AgCO2 in No. 14 was studied in r²SCAN, where its nearest-neighbour C–O distance equals 1.25 angstrom and its nearest-neighbour Ag–O distance equals 2.25 angstrom.
Within r²SCAN, LuInO3 in No. 185 is found to have a nearest-neighbour In–O distance of 2.09 angstrom and a nearest-neighbour Lu–O distance of 2.22 angstrom.